First-principles data

* SiO2(101) (α-cristobalite, 4.9 single silanols/nm²), reaction O-SiI3* + NH3 → O-SiI2(NH2)* + HI (co-reactant's ligand exchange; following O-H* + SiI4 → O-SiI3* + HI; the grafted Si is bonded to one O of the surface), 1.63 nm² surface cell: RPBE//r²SCAN+rVV10 (remark: r2SCAN+rVV10 missed its lab check on barriers) forward barrier from the adsorbed state 0.58 eV, E(TS) − E(separated reactants) 0.40 eV, reverse barrier from an intermediate 0.55 eV, largest energy rise from any state to any later state along the reaction coordinate, including product desorption 0.58 eV
* (2×1)-reconstructed Si(100) surface with each dimer atom capped by one F, surface F atom (bonded to Si of the adsorbate; 0.1 Å above the adsorbate-free surface's top heavy atom) beside reacted Si2H6 (split into H4Si (with no bond to the surface) and FH2Si (with F from the slab, on Si)), surface coverage 0.85 nm⁻²: r²SCAN ΔSCF on r²SCAN+rVV10 geometries (remark: its lab check passed, but had no case like this; other products may be lower) F 1s core-level binding energy (CLBE, from the surface's pre-adsorption vacuum level, aligned to one measured peak) 691.91 eV